First-principles data

rubidium iron fluoride RbFeF<sub>4</sub> [Pbcm] | r²SCAN+U shifted to the HSE06 gap | refractive index at long wavelengths: 1.52 | electronic permittivity: 2.32 | refractive index at 589 nm: 1.54 | birefringence at long wavelengths: 0.038 | birefringence at 589 nm: 0.042 | Abbe number: 42
molybdenum boride MoB<sub>3</sub> [R-3m] | DFT-r2SCAN | electrons per atom (filled shells, Mo 4d): 4.9 | band centre from the Fermi level (filled shells, Mo 4d): -4.31 eV | electrons per atom (filled shells, B 2p): 2.4 | band centre from the Fermi level (filled shells, B 2p): -5.15 eV